DFT (r2SCAN) gives In2MoN2 (P6_3/mmc, hexagonal) a calculated density of 7.52 g/cc, an E_coh per atom of 4.23 eV atom⁻¹ and a DOS at the Fermi level of 0.242 per eV per atom.
r2SCAN+rVV10 gives Ru2Ag3As5 (Cm) a calculated density of 8.64 g/cc, an energy relative to competing phases of 59 meV per atom, an E_coh per atom of 4.04 eV atom⁻¹ and a DOS at the Fermi level of 0.16 per eV per atom.
DFT (r2SCAN) gives Pt3HgCd2 (P4/nmm, tetragonal) a calculated density of 15.99 g/cc, an energy relative to competing phases of 74 meV per atom, an E_coh per atom of 3.51 eV atom⁻¹ and a DOS at the Fermi level of 0.36 per eV per atom.
DFT (r2SCAN) predicts that Ba2Co2O5 (I4_1/amd, tetragonal) has a calculated density of 5.61 g/cc, an energy relative to competing phases of 122 meV per atom and an E_coh per atom of 5.03 eV atom⁻¹.
DFT (r2SCAN) gives In2C (P2/m, monoclinic) a calculated density of 6.28 g/cc, an E_coh per atom of 4.12 eV atom⁻¹ and a DOS at the Fermi level of 0.31 per eV per atom.
r2SCAN+rVV10 predicts that RuPtP4 (P2_1, monoclinic) has a calculated density of 7.58 g/cc, an energy relative to competing phases of 76 meV per atom and an E_coh per atom of 5.17 eV atom⁻¹.
DFT (r2SCAN) gives ZrFe2Co2Si2 (Pnnm, orthorhombic) a calculated density of 6.85 g/cc, an energy relative to competing phases of 61 meV per atom, an E_coh per atom of 5.32 eV atom⁻¹ and a DOS at the Fermi level of 0.48 per eV per atom.
r2SCAN+rVV10 predicts that Cu5InTe4 (P-1, triclinic) has a calculated density of 6.77 g/cc, an energy relative to competing phases of 27 meV per atom, an E_coh per atom of 3.48 eV atom⁻¹ and a DOS at the Fermi level of 0.27 per eV per atom.
r2SCAN+U+rVV10 predicts that BiFe3O6 (R-3) has a calculated density of 6.34 g/cc and an energy relative to competing phases of 71 meV per atom.
r2SCAN+rVV10 predicts that BiPtO4 (R-3, rhombohedral) has a calculated density of 10.85 g/cc, an energy relative to competing phases of 151 meV per atom, an E_coh per atom of 4.20 eV atom⁻¹ and a DOS at the Fermi level of 0.24 per eV per atom.
DFT (r2SCAN) predicts that ScInN (Pmmn, orthorhombic) has a calculated density of 5.80 g/cc, an E_coh per atom of 5.17 eV atom⁻¹ and a DOS at the Fermi level of 0.17 per eV per atom.
r2SCAN+rVV10 predicts that Bi2Mg3O7 (P-1, triclinic) (no spin) has a calculated density of 6.92 g/cc and an E_coh per atom of 4.60 eV atom⁻¹.
When KClO3 (monoclinic, P21/m) is measured, the density is 2.338 g/cm³ (293 K). DFT (r2SCAN) gives KClO3 (P-6) (no spin) a calculated density of 1.84 g/cc and an E_coh per atom of 2.93 eV atom⁻¹.
r2SCAN+rVV10 gives Au2Hf2O5 (P2_1/c, monoclinic) a calculated density of 12.30 g/cc, an energy relative to competing phases of 112 meV per atom, an E_coh per atom of 6.41 eV atom⁻¹ and a DOS at the Fermi level of 0.14 per eV per atom.
r2SCAN+rVV10 predicts that Ta3Al3Bi4 (P2_1/c, monoclinic) has a calculated density of 9.77 g/cc, an energy relative to competing phases of 93 meV per atom, an E_coh per atom of 4.74 eV atom⁻¹ and a DOS at the Fermi level of 0.38 per eV per atom.
r2SCAN+U predicts that FeInHf2O6 (P2_1/c, monoclinic) has a calculated density of 7.65 g/cc and an energy relative to competing phases of 77 meV per atom.